DFT results

| compound | case | functional | remark | result |
|---|---|---|---|---|
| gaseous TiCl3(PMe3) | name: trichloro(trimethylphosphine)titanium | ωB97M-V//ωB97X-D3(BJ) | not checked against measurements | adiabatic electron affinity (EA_a) 1.66 eV |
| gaseous InMe | name: methylindium | r²SCAN-D4//ωB97X-D3(BJ) | not checked against measurements; more diffuse functions might bind the anion more | adiabatic electron affinity (EA_a) 0.30 eV; E(neutral) − E(anion) at the anion's equilibrium geometry 0.28 eV |
| gaseous GeMe3(OCH2CF3) | name: trimethyl(2,2,2-trifluoroethoxy)germane | ωB97M-V//ωB97X-D3(BJ) | not checked against measurements; the ion is at best metastable; a dipole-bound anion wouldn't show in this basis | adiabatic electron affinity (EA_a) -0.73 eV |
| gaseous HfCp2Me2 | name: bis(cyclopentadienyl)dimethylhafnium | r²SCAN-D4//ωB97X-D3(BJ) | not checked against measurements; more diffuse functions might bind the anion more; the ion is at best metastable | adiabatic electron affinity (EA_a) 0.00 eV; E(neutral) − E(anion) at the anion's equilibrium geometry 0.27 eV |